Relaxed structures from a DFT study of a Ge vacancy near the interface of SiO2 on Si0.5Ge0.5(001) strained to Si

They can include metastable forms and reference structures, such as a clean host or a free molecule. Learned potentials proposed many of the starting structures, and made any amorphous part.

A periodic cell (Ge43H6O69Si89, charge -1, net moment 1 μB), relaxed in HSE06:
207
Lattice="10.8886 0 0 0 10.8886 0 0.5626 0.159 30.5215" pbc="T T T"
O 2.877 8.139 0.153
O 8.383 2.651 0.281
Si 4.411 4.154 0.638
Si 1.707 7.067 0.611
Si 3.947 9.301 0.644
Si 1.326 1.216 0.721
Si 7.286 1.527 0.783
Si 7.521 7.332 0.788
Si 9.155 9.095 0.757
Si 9.45 3.764 0.87
Si 2.816 5.385 1.891
Si 8.317 5.475 2.027
Ge 0.146 8.211 1.981
Ge 5.632 8.205 1.963
Si 2.803 10.841 2.022
Ge 5.716 2.781 2.057
Si 8.283 10.801 2.132
Ge 0.116 2.608 2.195
Ge 4.216 6.741 3.336
Ge 4.216 1.363 3.369
Si 1.55 4.062 3.41
Si 7.022 4.131 3.491
Ge 9.722 6.771 3.45
Si 1.496 9.521 3.458
Si 6.89 9.53 3.502
Ge 9.628 1.238 3.579
Si 2.895 2.74 4.807
Si 2.881 8.146 4.768
Si 8.311 8.166 4.814
Si 8.323 2.735 4.872
Ge 0.183 5.37 4.868
Ge 5.559 5.395 4.858
Ge 5.534 10.873 4.883
Ge 0.149 10.777 4.954
Ge 1.559 1.355 6.241
Ge 1.576 6.786 6.242
Ge 6.979 6.789 6.238
Si 4.16 9.482 6.235
Ge 6.969 1.361 6.269
Si 4.2 4.042 6.271
Si 9.669 4.038 6.268
Si 9.615 9.451 6.299
Si 8.305 5.371 7.632
Ge 5.577 8.175 7.645
Si 2.846 10.821 7.644
Ge 0.163 2.713 7.676
Ge 5.587 2.72 7.696
Si 2.879 5.392 7.668
Ge 0.149 8.132 7.672
Si 8.291 10.829 7.668
Ge 4.192 1.286 9.064
Ge 9.644 1.317 9.079
Si 1.553 4.048 9.066
Si 6.993 4.06 9.076
Ge 9.642 6.724 9.058
Ge 4.207 6.783 9.091
Si 1.517 9.504 9.065
Si 6.953 9.495 9.069
Si 8.293 8.128 10.426
Si 2.894 2.711 10.451
Si 8.311 2.714 10.486
Ge 11.034 5.343 10.471
Ge 5.619 5.39 10.489
Si 2.85 8.191 10.481
Ge 5.55 10.78 10.501
Ge 11.028 10.812 10.498
Si 9.597 9.445 11.836
Ge 1.58 1.324 11.864
Ge 6.935 1.322 11.864
Si 4.22 4.043 11.861
Si 9.665 4.023 11.901
Ge 1.522 6.768 11.854
Ge 7.005 6.779 11.919
Si 4.175 9.464 11.962
Si 2.914 5.416 13.228
Si 8.219 10.739 13.213
Ge 5.577 2.727 13.316
Ge 11.082 2.693 13.276
Si 8.347 5.372 13.316
Ge 10.944 8.095 13.25
Ge 5.542 8.071 13.366
Si 2.89 10.885 13.355
Ge 9.625 1.206 14.512
Si 1.606 4.091 14.605
Si 1.477 9.441 14.56
Si 6.998 4.061 14.681
Si 6.893 9.478 14.716
Ge 4.187 1.442 14.842
Ge 4.303 6.548 14.845
Ge 9.603 6.767 14.807
Si 2.847 8.164 15.945
Si 10.93 10.675 15.901
Si 8.388 2.649 15.954
Ge 11.182 5.403 16.069
Si 3.19 3.237 16.151
Si 8.084 8.07 16.169
Ge 5.615 10.893 16.185
O 1.064 0.799 16.683
Si 4.567 5.111 17.023
Si 10.13 3.613 17.188
Si 9.356 9.648 17.34
Si 7.335 1.156 17.419
Si 1.903 6.604 17.386
Si 3.99 9.596 17.373
O 2.403 2.758 17.561
Si 0.924 2.072 17.671
Ge 6.617 6.9 17.747
O 3.249 5.763 17.833
O 8.416 10.893 17.889
H 3.048 10.549 18.02
O 5.386 4.107 18.057
H 9.684 4.004 18.538
O 10.059 8.948 18.644
O 6.859 2.017 18.73
O 1.126 7.123 18.723
Si 5.36 8.537 18.903
O 0.509 1.438 19.108
Si 6.356 3.493 19.186
O 9.553 6.45 19.43
Si 10.65 7.645 19.408
O 7.623 4.458 19.51
Si 7.965 6.065 19.63
O 5.978 9.844 19.726
O 4.712 7.595 20.099
O 5.515 3.326 20.549
Si 10.93 1.315 20.635
O 9.324 1.19 20.918
O 11.072 8.15 20.891
O 4.671 0.877 21.12
O 7.74 6.407 21.232
Si 5.639 10.478 21.171
O 0.683 10.818 21.211
O 0.529 2.663 21.353
O 3.124 2.933 21.541
Si 4.643 2.433 21.555
Si 4.565 7.774 21.691
Si 10.916 9.462 21.814
O 7.023 10.973 21.826
O 1.579 5.029 21.945
Si 8.594 0.266 22.04
O 9.325 9.712 22.023
Si 1.706 3.405 22.146
O 3.054 7.343 22.076
O 4.898 9.326 22.055
O 5.559 6.827 22.544
Si 7.043 6.205 22.669
Si 2.334 6.132 22.854
O 5.278 2.607 23.038
O 6.988 4.639 23.103
O 0.73 9.198 23.238
O 8.795 0.91 23.507
O 3.473 5.282 23.629
O 1.486 2.948 23.675
O 7.794 6.998 23.873
Si 6.216 3.518 23.98
O 1.35 6.752 23.97
H 1.973 3.371 24.386
Si 0.683 8.14 24.445
O 7.213 2.546 24.799
Si 8.117 1.213 24.929
O 10.066 7.816 24.859
O 5.325 4.277 25.104
Si 3.952 5.109 25.145
Si 8.624 7.254 25.229
O 7.218 10.825 25.418
O 1.442 8.762 25.71
O 2.766 4.24 25.841
O 4.139 6.55 25.833
O 9.327 1.499 25.966
O 8.764 5.849 26.042
O 7.957 8.385 26.188
O 5.45 8.854 26.22
Si 6.895 9.584 26.417
H 2.914 10.662 26.482
O 0.79 2.683 26.676
Si 4.58 7.666 26.915
Si 2.19 9.473 26.944
Si 10.171 2.239 27.115
Si 2.06 3.569 27.128
O 9.393 3.622 27.483
Si 9.006 5.201 27.503
O 3.26 8.378 27.529
O 3.161 2.633 27.843
O 5.328 4.176 27.922
O 6.92 10.202 27.921
O 5.443 6.86 28.037
O 1.641 4.759 28.121
O 1.103 9.933 28.056
O 10.218 6.031 28.218
O 10.342 1.152 28.315
O 5.409 1.474 28.286
O 7.635 5.366 28.338
Si 4.604 2.85 28.528
Si 6.053 5.469 28.605
Si 6.177 0.241 29.015
Si 0.604 5.522 29.087
Si 11.027 10.761 29.055
O 9.933 9.747 29.702
O 1.433 6.704 29.81
O 5.122 10.216 29.842
H 7.79 7.249 29.881
O 7.267 0.909 29.992
O 4.439 3.169 30.105
O 10.917 4.47 30.153
O 5.782 5.394 30.207
O 0.962 0.369 30.345
H 2.524 2.276 30.287

A periodic cell (Ge43H6O69Si89, charge -2), relaxed in HSE06:
207
Lattice="10.8886 0 0 0 10.8886 0 0.5626 0.159 30.5215" pbc="T T T"
O 2.865 8.139 0.146
O 8.369 2.65 0.278
Si 4.404 4.151 0.634
Si 1.698 7.065 0.613
Si 3.934 9.301 0.645
Si 1.313 1.223 0.723
Si 7.274 1.525 0.788
Si 7.509 7.337 0.79
Si 9.148 9.098 0.759
Si 9.431 3.764 0.876
Si 2.809 5.384 1.891
Si 8.298 5.476 2.031
Ge 0.136 8.21 1.985
Ge 5.618 8.208 1.968
Si 2.786 10.84 2.022
Ge 5.702 2.78 2.061
Si 8.273 10.802 2.137
Ge 0.098 2.607 2.201
Ge 4.203 6.743 3.343
Ge 4.2 1.361 3.373
Si 1.537 4.063 3.414
Si 7.003 4.133 3.5
Ge 9.704 6.772 3.453
Si 1.482 9.523 3.465
Si 6.877 9.533 3.509
Ge 9.613 1.239 3.592
Si 2.884 2.741 4.812
Si 2.866 8.149 4.778
Si 8.297 8.169 4.823
Si 8.306 2.738 4.883
Ge 0.167 5.374 4.872
Ge 5.542 5.399 4.873
Ge 5.521 10.877 4.891
Ge 0.138 10.78 4.967
Si 4.147 9.487 6.246
Ge 1.55 1.363 6.254
Ge 6.952 1.365 6.284
Si 4.182 4.041 6.285
Si 9.655 4.042 6.279
Ge 1.555 6.79 6.251
Ge 6.968 6.793 6.252
Si 9.6 9.451 6.311
Ge 0.15 2.72 7.689
Ge 5.579 2.731 7.717
Si 2.841 5.381 7.675
Si 8.294 5.375 7.65
Ge 11.024 8.139 7.693
Ge 5.562 8.179 7.658
Si 2.841 10.833 7.66
Si 8.277 10.831 7.68
Ge 4.181 1.305 9.087
Ge 9.629 1.327 9.088
Si 1.519 4.053 9.107
Si 6.99 4.068 9.108
Ge 9.631 6.723 9.082
Ge 4.176 6.772 9.073
Si 1.502 9.523 9.08
Si 6.938 9.501 9.084
Si 8.277 8.126 10.443
Si 2.875 2.721 10.487
Si 8.32 2.718 10.521
Ge 10.993 5.34 10.533
Ge 5.57 5.387 10.488
Si 2.837 8.184 10.464
Ge 5.554 10.805 10.517
Ge 11.02 10.846 10.518
Si 9.589 9.461 11.834
Ge 1.58 1.331 11.919
Ge 6.934 1.347 11.9
Si 4.22 4.032 11.905
Ge 1.523 6.774 11.868
Ge 6.948 6.778 11.906
Si 4.154 9.471 11.922
Si 9.643 4.011 12.004
Ge 10.941 8.124 13.242
Si 8.235 10.759 13.229
Si 8.184 5.323 13.339
Si 2.938 5.454 13.253
Ge 5.528 8.132 13.336
Ge 5.506 2.645 13.37
Ge 0.263 2.729 13.395
Si 2.934 10.873 13.354
Ge 9.658 1.197 14.555
Si 1.502 9.44 14.569
Si 1.65 4.223 14.736
Ge 9.451 6.815 14.661
Si 6.841 9.555 14.722
Si 6.867 4.008 14.818
Ge 4.351 6.605 14.835
Ge 3.934 1.578 14.916
Si 2.832 8.108 15.942
Si 11.009 10.701 15.934
Si 8.373 2.595 15.97
Ge 10.941 5.487 15.952
Si 8.082 8.126 16.109
Ge 5.517 0.097 16.154
Si 5.421 4.891 16.523
O 1.141 0.849 16.704
Si 3.076 4.044 16.691
Si 10.127 3.619 17.142
Si 1.646 6.6 17.273
Si 3.99 9.554 17.345
Si 9.397 9.639 17.324
Si 7.326 1.103 17.443
O 2.67 5.384 17.628
Si 0.992 2.141 17.668
O 2.462 2.849 17.706
Ge 6.729 6.838 17.698
O 5.786 3.941 17.887
O 8.41 10.833 17.861
H 3.057 10.423 18.116
H 9.717 4.018 18.503
O 1.091 7.197 18.687
O 9.978 8.935 18.691
Si 5.35 8.435 18.832
O 7.012 1.877 18.867
O 0.493 1.483 19.084
Si 6.522 3.389 19.187
Si 10.635 7.655 19.427
O 9.591 6.419 19.501
O 7.734 4.382 19.644
Si 8.016 5.997 19.653
O 6.012 9.725 19.666
O 4.711 7.506 20.051
O 5.499 3.316 20.442
Si 10.93 1.314 20.603
O 9.327 1.174 20.901
O 11.095 8.147 20.907
O 4.714 0.845 21.017
Si 5.655 10.422 21.078
O 7.718 6.431 21.226
O 0.694 10.817 21.176
O 0.528 2.637 21.37
Si 4.666 2.401 21.459
O 3.14 2.887 21.491
Si 4.549 7.741 21.634
Si 10.939 9.47 21.805
O 7.03 10.902 21.768
O 1.59 4.991 21.924
Si 8.591 0.241 22.006
O 3.036 7.323 22.03
O 4.872 9.3 21.969
O 9.349 9.704 22.028
Si 1.734 3.368 22.121
O 5.532 6.821 22.533
Si 7.019 6.209 22.655
Si 2.318 6.119 22.818
O 5.311 2.58 22.946
O 6.973 4.641 23.087
O 0.753 9.223 23.238
O 8.756 0.898 23.475
O 3.456 5.29 23.617
O 1.554 2.91 23.658
Si 6.199 3.495 23.928
O 1.32 6.744 23.92
O 7.756 6.997 23.875
H 2.02 3.363 24.363
Si 0.671 8.134 24.415
O 7.191 2.536 24.771
O 10.045 7.824 24.811
Si 8.101 1.209 24.902
O 5.286 4.224 25.058
Si 3.943 5.101 25.125
Si 8.612 7.257 25.212
O 7.211 10.823 25.417
O 1.422 8.711 25.708
O 2.747 4.259 25.839
O 4.166 6.535 25.818
O 9.321 1.507 25.927
O 8.77 5.854 26.028
O 7.958 8.386 26.185
O 5.449 8.85 26.218
Si 6.893 9.583 26.416
H 2.891 10.629 26.448
O 0.786 2.68 26.662
Si 4.582 7.655 26.906
Si 2.173 9.444 26.928
Si 10.163 2.234 27.088
Si 2.053 3.568 27.121
O 9.388 3.619 27.46
Si 9.006 5.2 27.488
O 3.253 8.357 27.511
O 3.163 2.63 27.82
O 5.331 4.173 27.906
O 6.914 10.2 27.921
O 5.443 6.856 28.033
O 1.091 9.916 28.039
O 1.633 4.742 28.132
O 10.22 6.024 28.204
O 10.327 1.136 28.279
O 5.405 1.47 28.278
O 7.635 5.365 28.322
Si 4.603 2.849 28.516
Si 6.054 5.463 28.599
Si 6.168 0.239 29.017
Si 11.021 10.759 29.039
Si 0.595 5.516 29.09
O 9.931 9.753 29.702
O 1.426 6.699 29.807
O 5.109 10.215 29.837
H 7.777 7.257 29.882
O 7.257 0.908 29.992
O 4.434 3.173 30.089
O 10.894 4.472 30.154
O 5.784 5.385 30.198
O 0.971 0.392 30.306
H 2.523 2.299 30.31

A periodic cell (Ge43H6O69Si89, charge -2), relaxed in HSE06:
207
Lattice="10.8886 0 0 0 10.8886 0 0.5626 0.159 30.5215" pbc="T T T"
O 2.855 8.13 0.156
O 8.359 2.644 0.28
Si 4.391 4.14 0.648
Si 1.69 7.054 0.625
Si 1.306 1.209 0.726
Si 3.915 9.295 0.663
Si 7.263 1.524 0.8
Si 7.498 7.332 0.787
Si 9.138 9.093 0.757
Si 9.428 3.755 0.873
Si 2.8 5.375 1.903
Si 8.291 5.469 2.022
Ge 0.124 8.203 1.987
Ge 5.61 8.201 1.969
Si 2.771 10.831 2.037
Ge 5.69 2.771 2.072
Si 8.264 10.794 2.139
Ge 0.089 2.595 2.201
Ge 4.198 6.737 3.347
Ge 4.189 1.35 3.381
Si 1.525 4.051 3.417
Si 6.997 4.13 3.499
Ge 9.692 6.763 3.451
Si 1.468 9.512 3.473
Si 6.868 9.525 3.51
Ge 9.604 1.23 3.593
Si 2.871 2.73 4.814
Si 2.857 8.139 4.78
Si 8.287 8.159 4.822
Si 8.295 2.731 4.88
Ge 0.152 5.364 4.869
Ge 5.538 5.395 4.875
Ge 5.511 10.866 4.894
Ge 0.128 10.773 4.972
Ge 1.544 6.778 6.247
Si 4.137 9.476 6.248
Ge 1.54 1.354 6.262
Ge 6.942 1.358 6.28
Si 4.173 4.033 6.276
Si 9.642 4.034 6.277
Ge 6.961 6.788 6.258
Si 9.59 9.442 6.307
Ge 5.566 2.725 7.707
Ge 11.024 2.716 7.69
Si 2.83 5.366 7.666
Si 8.285 5.365 7.654
Ge 11.016 8.13 7.686
Ge 5.552 8.171 7.663
Si 2.832 10.819 7.664
Si 8.269 10.822 7.673
Ge 4.176 1.299 9.08
Ge 9.616 1.317 9.083
Si 1.513 4.042 9.105
Si 6.971 4.059 9.105
Ge 9.635 6.711 9.077
Ge 4.157 6.757 9.063
Si 1.49 9.506 9.082
Si 6.936 9.498 9.081
Si 8.277 8.113 10.428
Si 2.859 2.699 10.482
Si 8.298 2.704 10.51
Ge 11.01 5.346 10.536
Ge 5.541 5.373 10.482
Si 2.825 8.162 10.463
Ge 5.558 10.813 10.509
Ge 11.009 10.839 10.511
Si 9.581 9.452 11.821
Ge 1.58 1.301 11.925
Ge 6.919 1.351 11.921
Si 4.189 4.016 11.901
Ge 1.533 6.763 11.91
Ge 6.926 6.776 11.874
Si 4.156 9.466 11.886
Si 9.639 4.001 11.962
Si 8.224 10.737 13.221
Si 8.177 5.313 13.273
Si 2.954 5.431 13.3
Ge 5.523 8.148 13.304
Ge 10.948 8.152 13.253
Si 2.95 10.834 13.349
Ge 5.455 2.637 13.385
Ge 11.118 2.704 13.361
Ge 9.674 1.146 14.532
Ge 9.388 6.845 14.586
Si 1.548 9.409 14.615
Si 1.579 4.195 14.722
Si 6.816 9.564 14.727
Si 6.893 3.991 14.759
Ge 4.45 6.584 14.815
Ge 3.875 1.556 14.931
Si 8.315 2.506 15.903
Ge 10.843 5.507 15.866
Si 2.848 7.978 15.945
Si 11.067 10.728 15.945
Si 8.1 8.149 16.084
Ge 5.489 10.972 16.194
Si 5.742 4.995 16.601
O 1.103 0.955 16.744
Si 2.627 4.281 16.874
O 4.228 4.378 16.869
Si 9.959 3.659 17.048
Si 1.633 6.418 17.23
Si 3.981 9.464 17.345
Si 9.474 9.605 17.29
Si 7.366 1.039 17.48
Si 0.766 2.212 17.71
O 6.405 3.957 17.76
Ge 6.858 6.894 17.786
O 2.138 3.086 17.915
O 8.457 10.759 17.87
H 3.023 10.308 18.119
H 9.492 4.12 18.368
O 10.104 8.818 18.59
O 1.176 6.988 18.716
O 7.167 1.829 18.926
Si 5.381 8.432 18.858
O 11.13 1.495 19.077
Si 6.728 3.371 19.195
Si 10.743 7.582 19.411
O 9.676 6.381 19.606
O 6.023 9.736 19.681
Si 8.102 5.985 19.761
O 7.832 4.368 19.879
O 4.752 7.493 20.076
O 5.483 3.326 20.243
Si 10.854 1.346 20.637
O 11.206 8.176 20.852
O 4.735 0.881 20.967
O 9.277 1.221 21.029
Si 5.644 10.442 21.081
O 0.663 10.854 21.164
Si 4.691 2.457 21.337
O 0.548 2.665 21.334
O 7.753 6.524 21.285
O 3.166 2.951 21.388
Si 4.552 7.762 21.651
Si 10.946 9.475 21.759
O 7.004 10.88 21.828
O 1.59 5.005 21.934
O 9.34 9.657 21.933
O 3.042 7.327 22.03
O 4.821 9.336 21.957
Si 8.572 0.186 22.054
Si 1.77 3.38 22.077
O 5.545 6.878 22.576
Si 7.038 6.279 22.702
O 5.361 2.671 22.807
Si 2.318 6.133 22.827
O 7.006 4.708 23.12
O 0.72 9.238 23.213
O 8.78 0.731 23.561
O 1.647 2.86 23.6
O 3.458 5.306 23.622
Si 6.217 3.515 23.874
O 1.316 6.772 23.918
O 7.762 7.065 23.926
H 2.077 3.322 24.322
Si 0.676 8.169 24.409
O 7.199 2.51 24.673
Si 8.076 1.179 24.925
O 10.066 7.856 24.863
O 5.276 4.176 25.025
Si 3.949 5.075 25.123
Si 8.628 7.296 25.26
O 7.145 10.844 25.478
O 1.464 8.775 25.666
O 2.745 4.231 25.822
O 4.186 6.493 25.841
O 9.274 1.52 25.961
O 8.775 5.88 26.054
O 7.975 8.421 26.235
O 5.445 8.822 26.239
Si 6.87 9.581 26.46
H 2.933 10.642 26.515
O 0.768 2.673 26.648
Si 4.572 7.63 26.923
Si 2.185 9.453 26.934
Si 10.149 2.239 27.102
Si 2.035 3.562 27.108
O 9.392 3.632 27.476
Si 9 5.21 27.509
O 3.233 8.329 27.508
O 3.139 2.634 27.829
O 5.313 4.169 27.912
O 1.076 9.907 28.029
O 6.883 10.183 27.966
O 1.606 4.751 28.098
O 5.426 6.848 28.065
O 10.201 6.036 28.242
O 10.328 1.139 28.288
O 5.38 1.468 28.285
O 7.62 5.357 28.328
Si 4.58 2.848 28.523
Si 6.041 5.453 28.616
Si 6.137 0.243 29.041
Si 11.017 10.751 29.038
Si 0.59 5.507 29.095
O 9.922 9.749 29.699
O 1.43 6.679 29.816
H 7.762 7.256 29.879
O 5.071 10.229 29.86
O 7.23 0.915 30.007
O 4.414 3.171 30.096
O 10.903 4.445 30.149
O 5.781 5.368 30.215
O 0.973 0.371 30.305
H 2.515 2.282 30.313

A periodic cell (Ge43H6O69Si89, charge +1, net moment 1 μB), relaxed in HSE06:
207
Lattice="10.8886 0 0 0 10.8886 0 0.5626 0.159 30.5215" pbc="T T T"
O 2.859 8.157 0.162
O 8.367 2.667 0.288
Si 4.398 4.158 0.629
Si 1.693 7.078 0.601
Si 3.928 9.32 0.638
Si 1.305 1.228 0.708
Si 9.139 9.106 0.744
Si 7.274 1.539 0.78
Si 7.501 7.345 0.778
Si 9.438 3.779 0.861
Si 2.806 5.399 1.888
Si 8.298 5.49 2.022
Ge 0.128 8.223 1.975
Ge 5.616 8.223 1.956
Si 2.785 10.861 2.02
Ge 5.7 2.791 2.059
Si 8.276 10.813 2.13
Ge 0.105 2.623 2.19
Ge 4.202 6.763 3.324
Ge 4.197 1.381 3.366
Si 1.532 4.079 3.4
Ge 9.702 6.787 3.441
Si 1.477 9.537 3.446
Si 7.001 4.149 3.484
Si 6.873 9.546 3.493
Ge 9.614 1.259 3.57
Si 2.875 2.761 4.807
Si 2.865 8.166 4.767
Si 8.293 8.184 4.813
Si 8.306 2.755 4.872
Ge 0.164 5.387 4.862
Ge 5.541 5.425 4.856
Ge 5.518 10.891 4.879
Ge 0.133 10.795 4.952
Ge 1.538 1.375 6.235
Ge 1.555 6.802 6.229
Ge 6.963 6.811 6.237
Si 4.145 9.505 6.229
Ge 6.948 1.381 6.261
Si 4.173 4.077 6.259
Si 9.652 4.06 6.263
Si 9.594 9.475 6.289
Si 8.29 5.392 7.64
Si 2.832 10.846 7.648
Ge 0.143 2.733 7.682
Ge 5.567 2.759 7.679
Si 2.845 5.414 7.678
Ge 5.559 8.2 7.651
Ge 11.021 8.153 7.664
Si 8.272 10.851 7.67
Ge 4.173 1.34 9.042
Ge 9.62 1.342 9.076
Si 1.519 4.068 9.081
Si 6.966 4.084 9.072
Ge 4.181 6.809 9.081
Ge 9.631 6.75 9.052
Si 1.492 9.527 9.051
Si 6.935 9.525 9.071
Si 8.28 8.146 10.426
Si 2.876 2.735 10.468
Si 8.276 2.732 10.491
Ge 5.583 5.41 10.491
Ge 10.999 5.365 10.501
Si 2.83 8.223 10.477
Ge 11.008 10.834 10.498
Ge 5.542 10.856 10.485
Ge 1.522 6.785 11.849
Si 9.576 9.473 11.831
Ge 1.551 1.344 11.869
Ge 6.914 1.361 11.899
Si 9.594 4.05 11.915
Si 4.201 4.064 11.881
Ge 6.955 6.824 11.9
Si 4.144 9.563 11.902
Ge 10.949 8.123 13.232
Si 8.21 10.761 13.23
Ge 11.029 2.701 13.266
Si 8.227 5.371 13.328
Si 2.939 5.474 13.256
Ge 5.514 8.2 13.287
Ge 5.555 2.757 13.368
Si 2.875 10.916 13.375
Ge 9.635 1.187 14.537
Si 1.568 4.114 14.55
Si 1.489 9.425 14.574
Ge 9.525 6.808 14.707
Si 6.863 9.519 14.725
Si 6.938 4.077 14.82
Ge 4.437 6.623 14.765
Ge 4.178 1.44 14.886
Si 2.954 8.138 15.907
Si 10.958 10.66 15.914
Si 8.36 2.579 15.97
Ge 10.998 5.318 15.965
Si 3.047 3.196 16.142
Si 8.088 8.084 16.137
Ge 5.6 10.903 16.259
O 4.037 4.448 16.485
Si 5.624 4.984 16.616
O 1.064 0.816 16.694
Si 1.459 6.842 17.084
Si 10.058 3.568 17.225
Si 9.387 9.608 17.337
Si 3.985 9.56 17.419
Si 7.371 1.109 17.511
O 2.334 2.798 17.579
Si 0.878 2.06 17.714
O 6.014 3.911 17.831
Ge 6.771 6.88 17.802
O 8.445 10.826 17.88
H 3.013 10.455 18.102
H 9.642 4.053 18.549
O 1.082 7.186 18.602
O 10.009 8.904 18.674
O 7.094 1.876 18.928
Si 5.346 8.447 18.913
O 0.477 1.399 19.125
Si 6.588 3.391 19.23
O 9.628 6.409 19.531
Si 10.653 7.654 19.463
O 7.771 4.393 19.732
O 6.02 9.737 19.693
Si 8.054 6.001 19.754
O 4.688 7.504 20.082
O 5.468 3.334 20.38
Si 10.939 1.291 20.676
O 11.187 8.159 20.888
O 4.756 0.865 21.007
O 9.341 1.142 20.95
Si 5.668 10.43 21.126
O 0.733 10.813 21.241
O 0.544 2.654 21.349
O 7.751 6.483 21.282
Si 4.673 2.422 21.451
O 3.143 2.89 21.458
Si 4.532 7.745 21.682
O 7.055 10.859 21.807
O 1.604 4.991 21.939
Si 10.986 9.452 21.85
O 4.85 9.31 21.978
O 9.386 9.652 22.012
Si 8.618 0.189 22.056
Si 1.752 3.368 22.13
O 3.025 7.317 22.059
O 5.538 6.829 22.541
Si 7.026 6.232 22.712
O 5.338 2.615 22.913
Si 2.33 6.102 22.864
O 6.995 4.657 23.089
O 0.786 9.175 23.269
O 8.803 0.823 23.522
O 1.584 2.875 23.649
O 3.487 5.274 23.626
Si 6.227 3.5 23.93
O 7.732 7.027 23.927
O 1.337 6.712 23.972
H 2.031 3.317 24.376
Si 0.68 8.101 24.466
O 7.224 2.519 24.73
O 10.044 7.799 24.812
Si 8.116 1.188 24.927
O 5.315 4.213 25.065
Si 3.965 5.082 25.143
Si 8.614 7.262 25.258
O 7.204 10.822 25.437
O 2.765 4.23 25.833
O 4.179 6.517 25.836
O 1.406 8.689 25.761
O 9.319 1.502 25.959
O 8.755 5.849 26.052
O 7.987 8.4 26.23
O 5.465 8.834 26.218
Si 6.897 9.579 26.436
H 2.894 10.62 26.443
O 0.785 2.683 26.663
Si 4.594 7.648 26.915
Si 2.188 9.44 26.952
Si 10.17 2.237 27.107
Si 2.053 3.566 27.121
O 9.395 3.618 27.489
Si 9.003 5.195 27.51
O 3.272 8.356 27.528
O 3.152 2.632 27.843
O 5.318 4.184 27.922
O 6.907 10.199 27.939
O 1.636 4.757 28.116
O 5.456 6.862 28.05
O 1.125 9.925 28.081
O 10.211 6.033 28.222
O 10.347 1.146 28.305
O 5.408 1.486 28.285
O 7.638 5.353 28.356
Si 4.595 2.856 28.523
Si 6.056 5.467 28.609
Si 6.164 0.252 29.016
Si 0.602 5.525 29.078
Si 11.027 10.758 29.05
O 9.924 9.747 29.695
O 1.43 6.708 29.805
O 5.099 10.239 29.847
H 7.768 7.257 29.874
O 7.252 0.913 30.004
O 4.424 3.173 30.105
O 10.918 4.482 30.16
O 5.781 5.394 30.215
H 2.492 2.288 30.268
O 0.934 0.369 30.363
